Simulation summary

SiO2 (amorphous, dried, strained and exposed Si, free OH: 1.4/nm²), F atom (bonded to B; one of 3 alike) of intact adsorbed BF3, coverage 0.69 per nm² by r2SCAN+rVV10 (remark: one small patch, and a learned potential made the glass; the surface is metastable, as it has a lower form; at best metastable, as a reacted form is lower) -> bond length d(F-B) 1.37 Å, perpendicular height above the outermost heavy atom of the adsorbate-free substrate 0.4 Å
bare α-Al2O3(0001), F atom (bonded to B; one of 2 alike) of intact adsorbed BF3, coverage 0.73 per nm² by r2SCAN+rVV10 (remark: partly dissociated, with a bond stretched by over 18%) -> bond length d(F-B) 1.34 Å, perpendicular height above the outermost heavy atom of the adsorbate-free substrate 2.1 Å
4H-SiC(0001) with each outermost Si capped by one OH, F atom (bonded to B; accepting an H bond from O; one of 2 alike) of intact adsorbed BF3, coverage 1.02 per nm² by r2SCAN+rVV10 (remark: an idealized termination) -> bond length d(F-B) 1.37 Å, H···A distance as acceptor A in O–H···A 1.78 Å, perpendicular height above the outermost heavy atom of the adsorbate-free substrate 1.7 Å